Calculated properties

Task: estimate the HSE06 result for the Cr₂WMoN₄ (11-20) surface [No. 187] (5.6 Å thick).
Answer: calculated band gap 0.00 eV

As measured, undoped In2Ge2O7 (C2/m) has a band gap of 4.43 eV.
Q: What does r²SCAN+D3(BJ)-ATM give for Rh at the Ge position (Rh_Ge) in indium digermanate (In₂Ge₂O₇) [No. 227] (substitution level 1/8) (remark: doubtful: the result may owe much to the strain of another method's geometry)?
A: The calculated maximum gap around the Fermi energy is 0.974 eV and the calculated energy of the lowest unoccupied state relative to the highest occupied state is 0.036 eV.

Q: What does r2SCAN give for Ti at the Ru position (Ti_Ru) (site 2 of 2) in 6H-barium ruthenium trioxide [No. 194] (substitution level 1/6) (remark: doubtful: the cells may be in different spin or electronic states, so their differences needn't come from the stated change)?
A: The change in cell volume per atom is 1.360 %.

Task: estimate the PET-OMAD-S (machine-learned potential) result for the (101) surface of W5RuPt4 [P4/mmm] (10.8 Å film).
Answer: surface energy σ 3.05 J m⁻²

Q: What does r2SCAN give for MgSnPAs [No. 9]?
A: The volume is 26.2 Å^3/atom.

Task: estimate the r2SCAN result for WCoRh [No. 44].
Answer: net magnetic moment μ 0.49 μB per atom

Q: What does HSE06 give for a thin (100)-oriented layer of Ca₂MgPt₂ (around 9 angstroms thick, outermost calcium swapped out for barium)?
A: The work function φ is 2.32 eV.

Q: What does r2SCAN give for the ZrPd₂Cu (100) surface [No. 139] (3.9 Å thick)?
A: The average nearest-neighbor distance ⟨dNN⟩ is 2.705 Å, the film thickness t from the outermost nuclear positions is 1.957 Å and the minimum atomic pair distance r_min is 2.696 Å.

Q: What does HSE06 give for the NiAgCu₂ (11-20) surface [No. 160] (6.6 Å thick)?
A: The N(E) within ~0.2 eV of EF is 0.220 states/eV per atom, the spin polarisation near the Fermi level is -2.66 % and the highest spin moment of any atom is 1.041 Bohr magnetons.

Task: estimate the PBEsol result for Ag substituting for Zn in Sc4Ru2ZnGa [R-3m] (1 in 4).
Answer: N(E) within ~0.4 eV of EF 0.567 states/eV per atom

Task: estimate the LDA result for the Fe₇Co₂ (10-10) surface [No. 164] (6.9 Å thick).
Answer: net magnetic moment μ 2.38 μB per atom

Task: estimate the LDA result for a (100) film of BaAg3In (about 8 Å thick, with Au for the outermost Ag).
Answer: N(E) within ~0.2 eV of EF 0.475 states/eV per atom